| Formula | Space group | Method | Atomic volume [Å³ per atom] |
|---|---|---|---|
| La₂CoRh₂Ni | C2/m, No. 12 | MACE-MPA-0 (machine-learned potential) | 17.9 |